DFT-PBE gives the (001) surface of NiAsSe (space group P213) (5.9 Å film) a near-Fermi-level density of states (DOS, window half-width ≈ 0.2 eV) of 0.814 states/eV per atom.
DFT-PBE predicts that TaWO₄(110) surface (space group I4₁md, tetragonal) (9.8 Å thick layer) has a near-Fermi-level density of states (DOS, window half-width ≈ 0.2 eV) of 0.280 states/eV per atom.
RPBE predicts that a thin (101̄0)-oriented layer of NbN (slab thickness of about 10 Å) has a near-Fermi-level density of states (DOS, window half-width ≈ 0.2 eV) of 0.478 states/eV per atom.
DFT-PBEsol gives FeCoNi(100) surface (space group I4mm, tetragonal) (3.7 Å thick layer) a near-Fermi-level density of states (DOS, window half-width ≈ 0.2 eV) of 1.215 states/eV per atom, a DOS spin polarization near EF of -73.67 % and a largest local magnetic moment (spin contribution) of 2.804 Bohr magnetons.
DFT-PBEsol predicts that the (001) surface of Pt2Mo-type VNi2 (space group Immm) (11.3 Å film) has a near-Fermi-level density of states (DOS, window half-width ≈ 0.2 eV) of 1.202 states/eV per atom.
PW91 predicts that ScB₁₂(001) surface (space group Fm3̄m, cubic) (3.7 Å thick layer) has a near-Fermi-level density of states (DOS, window half-width ≈ 0.2 eV) of 0.398 states/eV per atom.
DFT-PBEsol gives Ta₂C(112̄0) surface (space group R3̄m, rhombohedral) (6.2 Å thick layer) a near-Fermi-level density of states (DOS, window half-width ≈ 0.2 eV) of 0.892 states/eV per atom.
DFT-PBEsol gives TiNiGeSi(100) surface (space group Pmn2₁, orthorhombic) (5.8 Å thick layer) a near-Fermi-level density of states (DOS, window half-width ≈ 0.2 eV) of 0.765 states/eV per atom.